Calculated properties

PBE0-D3(BJ)/SMD//B3LYP-D4 with no outer waters predicts that the aqueous conversion of [In(C3H4N2)2(OH)(H2O)3]²⁺ (octahedral, singlet, ligand bound by 2 ring N, protonated at ring N ×2) to [In(C3H4N2)2(OH)(H2O)2]²⁺ (trigonal bipyramidal, singlet, ligand bound by 2 ring N, protonated at ring N ×2) (balanced by liquid water; ligand, in any protonation state: imidazole) (remark: not checked against measurements) has a standard Gibbs energy difference (products − reactants) at 25 °C of 9.7 kJ/mol.

LAK ΔSCF on r²SCAN geometries gives an In atom (with a share of the trapped electrons; neighbours O at 2.13, 2.14 and 2.15 Å; nearest metal Zn at 2.50 Å; 3.14 Å from the defect) at interstitial H (charge -1; as a hydroxyl; nearest metals Zn at 2.5 Å, Zn at 2.6 Å, Zn at 2.6 Å, Zn at 2.7 Å and In at 2.7 Å) in indium zinc oxide (amorphous, 1 In per 5 Zn) (remark: not checked against measurements; a learned potential made the glass; it may ionize in a larger cell; metals trap two of the electrons, and in HSE06 such forms are almost never as stable as charge +1; includes a lasting rearrangement of the glass; without the cell's charged background, about 0.2 eV higher per unit of positive charge) a ΔBE(In 3d) relative to the In mean in the defect-free film of -0.48 eV.

r2SCAN gives an ordered alloy formed by replacing 1 out of every 16 Ru atoms with In in elemental ruthenium in P63/mmc, #194 (charge-neutral Ru15In cell with P-6m2 symmetry, under [0001] uniaxial tensile stress, remaining stresses zero) (remark: run without spin, though a magnetic state lies lower at the highest stress) a transverse strain perpendicular to the loading direction and to [2-1-10] at 15% tensile strain of -2.8 % and a transverse strain perpendicular to the loading direction and to [2-1-10] at 17.5% tensile strain of -3.2 %.

HSE06-D3(BJ)//r²SCAN+rVV10 with a ωB97M-V cluster correction predicts that the etch step (*O)3SiCl + HCl(g) + H2O(g) → (*O)2SiCl2 + *OH + H2O(g) (HCl breaking the Si-O back bond, with H2O as the proton's relay) on α-cristobalite SiO2(101) with 4.9 single silanols per nm² (1.63 nm² cell) (remark: not checked against measurements; a better way to the gas may need less) has a desorption energy E_des of the volatile product of 0.34 eV.

PBE0-D3(BJ)//ωB97X-D3(BJ) predicts that the gas-phase dissociative electron attachment e⁻ + BMe2(acac) → BMe(acac)⁻ + CH3 (acac: acetylacetonato) (remark: not checked against measurements) has a thermochemical threshold at 0 K of 2.35 eV.

PBEsol predicts that Sb at the Cu(111)/TiN(111) coincidence interface with Ti-terminated TiN (1 solute per 0.66 nm², 4:3 surface unit cell match, twist angle 30°, TiN strain -2.4% and -2.4%) (remark: the same calculation in r2SCAN missed its lab check; an idealized interface, with no sites tried inside the TiN; the conductor would break within itself first) has a free-surface minus interface segregation energy per solute atom (Rice-Wang, negative = embrittling), with the solute on the Cu fracture surface of -1.25 eV.

r2SCAN gives IrAl (CsCl prototype), Σ5 (310)[001] symmetric tilt GB, Cl on Ir site (most open Ir substitutional site, solute coverage 1/0.85 nm⁻²) (remark: not checked against measurements; the solute relaxes over 1 Å off that site) a solute segregation energy, referenced to a substitutional site in bulk IrAl (negative values favour segregation) of -1.72 eV.

HSE06 (partly with r²SCAN force constants) + T-matrix and Boltzmann transport predicts that a F-for-P substitution in zincblende boron monophosphide (1E20 defects/cm3, defect charge -1 e, 1 unpaired e⁻, F relaxed away from the ideal site, free-carrier scattering not included) (remark: the same calculation in r2SCAN missed its lab check on dopants that give free carriers; leaves out scattering by the defect's spin or reorientation; from a small supercell, whose images affect the defect strongly) has an average defect scattering rate of 1.5 THz phonons from mass contrast alone of 0.0049 ns⁻¹, an average defect scattering rate of 2 THz phonons from mass contrast alone of 0.016 ns⁻¹, an average defect scattering rate of 3 THz phonons from mass contrast alone of 0.082 ns⁻¹, an average defect scattering rate of 4 THz phonons from mass contrast alone of 0.27 ns⁻¹, an average defect scattering rate of 6 THz phonons from mass contrast alone of 1.7 ns⁻¹ and an average defect scattering rate of 8 THz phonons from mass contrast alone of 8.7 ns⁻¹.